Simulation summary

methyl-terminated amorphous SiO$_{2}$ with residual OH (2.8 Si-CH$_{3}$ and 1.4 OH per nm²), a model of SiOCH, reaction C-H* + RuO4 → C-(RuO4·H)* at a full inhibitor layer of methanesulfonic acid (bound by MeSO3H + OH* → CH3SO3* + H2O; 0.7 per nm²), 1.45 nm² cell, gas at 10 Pa | transition-state theory on rev-vdW-DF2//r2SCAN+rVV10 (remark: not checked against measurements; one patch of a glass that a learned potential made; the product can fall back, so it assumes a further step that takes 1 s; the slab may have a lower form; with estimated vibrations) | base-10 logarithm of the per-site net rate in s⁻¹ at 150 °C, assuming no competing reactions: -10.2 | base-10 logarithm of the per-site net rate in s⁻¹ at 250 °C, assuming no competing reactions: -10.1 | base-10 logarithm of the per-site net rate in s⁻¹ at 350 °C, assuming no competing reactions: -10.5